Calculated properties

Formula, Space group, Theory, Remark, Mixing energy relative to SnO2 and WO2 in the P42/mnm structure [meV atom⁻¹]
SnW3O8, Immm, DFT-r2SCAN, doubtful: the cell and its end members may not have kept one structure, 102.4